Within r2SCAN, an O atom (bonded to 1 In, 1 Ga and 2 Zn; 3.45 Å from the defect) at interstitial H (charge -1; as H on metal; nearest metals Zn at 1.6 Å, Zn at 2.0 Å, Zn at 2.6 Å, Ga at 3.1 Å and Ga at 3.2 Å) in amorphous InGaZnO4 of low density (5.53 g/cm³) (remark: not checked against measurements; a learned potential made the glass; usually not the lowest form at this charge; without the cell's charged background, about 0.2 eV higher per unit of positive charge; with the core hole its sign may differ) is found to have an initial-state O 1s core-level shift (CLS) from the mean O binding energy in the defect-free film of -0.65 eV and an initial-state O 1s core-level binding energy shift relative to the same atom in the defect-free structure of -0.07 eV.